Computed values

* K5Li2EuF10 [Pnma], 300 K: DFT (r2SCAN) lattice heat conductivity 1.0 W/mK, lattice thermal conductivity κl in the absence of isotopic disorder 1.0 W/mK, κL at 100 nm grain size 0.98 W/mK, lattice thermal diffusivity αL 0.42 mm²/s, isochoric heat capacity Cv 2.46 MJ/(m³ K), heat-capacity-weighted anharmonic linewidth-to-frequency ratio in percent 5.5
* AlIrBr6 [C2], 300 K: r2SCAN+rVV10 lattice heat conductivity 4.6 W/mK, lattice thermal conductivity κl in the absence of isotopic disorder 4.6 W/mK, κL at 100 nm grain size 2.9 W/mK, lattice thermal diffusivity αL 3.1 mm²/s, isochoric heat capacity Cv 1.48 MJ/(m³ K), heat-capacity-weighted anharmonic linewidth-to-frequency ratio in percent 0.96